Simulation summary

HSE06 run on Se-substitutional Si in freestanding ML GaSe (remark: a charge is only barely stable; such values missed their lab check) finished: (+1/0) donor level above the valence band = 0.08 eV, (+1/0) donor level below the conduction band = 2.77 eV, CTL (+1/0) w.r.t. vacuum = -6.23 eV
HISS run on hexagonal La2O3 (P-3m1), Sb_La, net spin 0 μB at charge +2 and 1 μB at charge +1, in a metastable form at charge +2 (remark: one charge is never the lowest (negative U); this method missed its lab check) finished: (+2/+1) double donor level above the valence band = 2.43 eV, (+2/+1) double donor level below the conduction band = 3.47 eV
r²SCAN+rVV10 with HSE06 band edges run on cristobalite-like GeSe2 (I-42d), Ir_Ge (remark: spin-orbit coupling matters here, and is left out; less sure for a partly filled d or f shell; a charge may not be stable) finished: (-1/-2) double acceptor level above the valence band = 1.83 eV, (-1/-2) double acceptor level below the conduction band = 0.54 eV, (-2/-3) triple acceptor level above the valence band = 1.98 eV, (-2/-3) triple acceptor level below the conduction band = 0.40 eV
r²SCAN run on α-Al2O3, Pb_Al, net spin 0 μB at charge +1 and 1 μB at charge 0 (remark: this method missed its lab check) finished: (+1/0) donor level above the valence band = 3.29 eV, (+1/0) donor level below the conduction band = 3.86 eV
G0W0@r²SCAN + r²SCAN+rVV10 relaxation energies run on zincblende CdTe, C_Cd (remark: spin-orbit coupling matters here, and is left out; not converged with the cell's size; not checked against measurements) finished: (+1/0) donor level above the valence band = 0.73 eV
r²SCAN run on cubic GaAs, (Te_As + v_Ga) complex, in its lowest form at each charge (remark: the spin is unsure) finished: (0/-1) acceptor level above the valence band = 0.15 eV, shift per unit pressure of the (0/-1) defect level measured from the valence band edge, E_T − E_V = -7 meV/GPa, pressure coefficient of the energy separation from the (0/-1) level up to the CBM = 118 meV/GPa
HSE06 run on wurtzite AlN, (Li_Al + Mg_Al) complex, in its lowest form at each charge (remark: the pair may not be bound; not checked against measurements) finished: (-1/-2) double acceptor level above the valence band = 1.59 eV, shift per unit pressure of the (-1/-2) defect level measured from the valence band edge, E_T − E_V = -2 meV/GPa, pressure coefficient of the energy separation from the (-1/-2) level up to the CBM = 46 meV/GPa
HSE06 run on Te vacancy filled by OH in a freestanding 2H-WTe2 monolayer (remark: the same atoms are lower as another defect; a charge is only barely stable; such values missed their lab check) finished: (0/-1) acceptor level above the valence band = 1.46 eV, (0/-1) acceptor level below the conduction band = 0.07 eV, CTL (0/-1) w.r.t. vacuum = -3.54 eV
G0W0@r²SCAN + r²SCAN relaxation energies run on InAl3As4 (P-43m), Ir on Al's site, an ordered alloy (remark: spin-orbit coupling matters here, and is left out; less sure for a partly filled d or f shell; a doubtful quasiparticle; not converged with the cell's size; not checked against measurements) finished: (+1/0) donor level above the valence band = 0.83 eV
DD-RSH-CAM run on rhombohedral AlLaO3, Rh_La (remark: less sure for a partly filled d or f shell; r2SCAN misplaces the host's 4f levels; a charge may not be stable; the carriers may be the host's own; the host's gap may be too wide) finished: (+4/+3) transition level above the valence band = 0.01 eV, (+4/+3) transition level below the conduction band = 6.41 eV
DD-RSH-CAM run on rhombohedral MoS2, Ca_Mo (remark: a charge may not be stable) finished: (-2/-3) triple acceptor level above the valence band = 1.29 eV, (-2/-3) triple acceptor level below the conduction band = 0.03 eV
HSE06 run on vanadium incorporated in place of tin in a single 1T-SnS2 layer in vacuum (remark: such values missed their lab check) finished: (+1/0) donor level above the valence band = 1.08 eV, (+1/0) donor level below the conduction band = 1.44 eV, CTL (+1/0) w.r.t. vacuum = -6.36 eV, (0/-1) acceptor level above the valence band = 1.10 eV, (0/-1) acceptor level below the conduction band = 1.42 eV, CTL (0/-1) w.r.t. vacuum = -6.34 eV
DD-r²SCAN run on zincblende GaP, (Te_P + v_Ga) complex, in its lowest form at each charge (remark: not checked against measurements) finished: (-1/-2) double acceptor level above the valence band = 0.90 eV, shift per unit pressure of the (-1/-2) defect level measured from the valence band edge, E_T − E_V = -12 meV/GPa, pressure coefficient of the energy separation from the (-1/-2) level up to the CBM = -6 meV/GPa
rev-vdW-DF2 run on atomic fluorine adsorbed on suspended monolayer 2H-WS2 subjected to 4% equibiaxial tension (remark: such values missed their lab check) finished: (+1/0) donor level above the valence band = 0.16 eV, (+1/0) donor level below the conduction band = 0.85 eV, CTL (+1/0) w.r.t. vacuum = -5.58 eV, (0/-1) acceptor level above the valence band = 0.66 eV, (0/-1) acceptor level below the conduction band = 0.35 eV, CTL (0/-1) w.r.t. vacuum = -5.08 eV
r²SCAN+rVV10 + spin-orbit coupling run on N adsorbed on free-standing monolayer 1T-SnSe2 (remark: depends on the cell's size; the same atoms are lower as another defect; such values missed their lab check) finished: (0/-1) acceptor level above the valence band = 1.03 eV, (0/-1) acceptor level below the conduction band = 0.05 eV, CTL (0/-1) w.r.t. vacuum = -5.26 eV
HSE06 run on trigonal YOF, Be_Y (remark: the host's gap may be too narrow; not checked against measurements) finished: (+1/-1) transition level above the valence band = 1.61 eV, (+1/-1) transition level below the conduction band = 5.03 eV
r²SCAN+rVV10 with HSE06 band edges + a hydrogenic model with r²SCAN's band mass run on ZnMgSe2 (P-4m2), Er_Mg, an ordered alloy (remark: the host's gap may be too narrow; this method missed its lab check; 4f levels left out) finished: (+1/0) donor level above the valence band = 2.90 eV, (+1/0) donor level below the conduction band = 0.04 eV
HSE06 run on Al3GaP4 (P-43m), Co_i, an ordered alloy (remark: a lower state may be missing; less sure for a partly filled d or f shell; this method missed its lab check) finished: (+1/0) donor level above the valence band = 2.08 eV, (+1/0) donor level below the conduction band = 0.22 eV
HSE06 run on ferroelectric orthorhombic HfO2, C_O, on the O site with 3 Hf neighbours at a mean 2.10 Å, net spin 0 μB at charge 0 and 1 μB at charge -1, in a metastable form at charge -1 finished: (0/-1) acceptor level above the valence band = 3.13 eV, (0/-1) acceptor level below the conduction band = 2.96 eV
r²SCAN with HSE06 band edges run on ferroelectric TaLiO3 (R3c), Pd_i (remark: a lower state may be missing; less sure for a partly filled d or f shell; an unsure finite-size correction; a charge may not be stable; the host's gap is unsure; the guest may have taken a host atom's site) finished: (+4/+3) transition level above the valence band = 2.42 eV, (+4/+3) transition level below the conduction band = 3.02 eV
HSE06 run on cubic Y2O3 (Ia-3), Si_Y, on the Y site with 6 O neighbours at a mean 2.28 Å, net spin 0 μB at charge -1 and 1 μB at charge -2, in a metastable form at charge -1 (remark: it has rearranged away from the named sites) finished: (-1/-2) double acceptor level above the valence band = 4.81 eV, (-1/-2) double acceptor level below the conduction band = 0.84 eV
HSE06 run on 4H-SiC (P6_3mc), complex of F on the C site and vanadium on the Si site, in its lowest form at each charge (remark: not checked against measurements) finished: (0/-1) acceptor level above the valence band = 2.59 eV, shift per unit pressure of the (0/-1) defect level measured from the valence band edge, E_T − E_V = 4 meV/GPa, pressure coefficient of the energy separation from the (0/-1) level up to the CBM = -2 meV/GPa
DD-RSH-CAM run on stibnite Sb2S3 (Pnma), Cr on Sb's site, on the 4c site with 5 S neighbours at a mean 2.70 Å (remark: less sure for a partly filled d or f shell; a charge may not be stable; this method missed its lab check) finished: (-1/-2) double acceptor level above the valence band = 1.55 eV, (-1/-2) double acceptor level below the conduction band = 0.26 eV, (-2/-3) triple acceptor level above the valence band = 1.56 eV, (-2/-3) triple acceptor level below the conduction band = 0.26 eV
rev-vdW-DF2 run on Cr on Mo's site beside an adatom of H in free-standing monolayer 2H-MoSe2 (remark: the same atoms are lower as another defect; such values missed their lab check) finished: (-1/-2) double acceptor level above the valence band = 2.27 eV, (-1/-2) double acceptor level below the conduction band = -0.78 eV, CTL (-1/-2) w.r.t. vacuum = -3.26 eV
r²SCAN+rVV10 on r²SCAN geometries run on an extra Ag atom in amorphous Ga2O3, mean over cells' lowest sites (remark: not checked against measurements; a learned potential made the glass) finished: (+2/+1) double donor level above the valence band = 0.34 eV
DD-RSH-CAM run on MgZn7Se8 (F-43m), Re on Mg's site, an ordered alloy (remark: spin-orbit coupling matters here, and is left out; less sure for a partly filled d or f shell) finished: (+2/+1) double donor level above the valence band = 0.82 eV, (+2/+1) double donor level below the conduction band = 2.38 eV, (+1/0) donor level above the valence band = 1.59 eV, (+1/0) donor level below the conduction band = 1.61 eV
HISS run on baddeleyite (ZrO2), N_O, on the O site with 3 Zr neighbours at a mean 2.09 Å, net spin 0 μB at charge +3 and 1 μB at charge +2, in a metastable form at charge +3 (remark: one charge is never the lowest (negative U); a lower electronic state was found; the host itself traps this carrier about as well; this method missed its lab check) finished: (+3/+2) triple donor level above the valence band = 1.00 eV, (+3/+2) triple donor level below the conduction band = 5.14 eV
DD-RSH-CAM run on Al2SbAs (P-4m2), Ru_i, an ordered alloy (remark: a lower state may be missing; spin-orbit coupling matters here, and is left out; less sure for a partly filled d or f shell; this method missed its lab check) finished: (+1/0) donor level above the valence band = 0.66 eV, (+1/0) donor level below the conduction band = 0.76 eV
PBEsol on r²SCAN geometries run on extra rhodium atom in organosilicate glass (SiCOH) with one methyl group per three Si, mean over cells' lowest sites (remark: not checked against measurements; the glass is a bond-switching model) finished: (+2/+1) double donor level above the valence band = 0.78 eV, (+1/0) donor level above the valence band = 1.69 eV, (0/-1) acceptor level above the valence band = 3.90 eV
DD-r²SCAN run on zincblende ZnSe, Se_Zn, net spin 1 μB at charge +1 and 0 μB at charge 0 finished: (+1/0) donor level above the valence band = 0.69 eV, (+1/0) donor level below the conduction band = 2.12 eV
DD-RSH-CAM run on Mg3CdTe4 (P-43m), Br on Te's site, an ordered alloy (remark: spin-orbit coupling matters here, and is left out; this method missed its lab check) finished: (+1/-1) transition level above the valence band = 2.83 eV, (+1/-1) transition level below the conduction band = 0.53 eV
DD-RSH-CAM run on zincblende ZnS, Mn_i (remark: a lower state may be missing; less sure for a partly filled d or f shell; this method missed its lab check) finished: (+2/+1) double donor level above the valence band = 3.31 eV, (+2/+1) double donor level below the conduction band = 0.79 eV